alpha-As2Te3 in C2/m, interstitial N / r2SCAN+rVV10 (remark: this charge state isn't settled) / closest nitrogen–arsenic distance, charge state +1 1.89 Å